First-principles data

Q: What does HSE06 give for a neutral Ge vacancy (V_{Ge}) (site 3 of 7) in Ge7Si3C4 (Cm) (vs. pure elements, 42 atoms/cell) (remark: doubtful: it includes the strain energy of another functional's geometry)?
A: The formation energy E_f is 2.7 eV.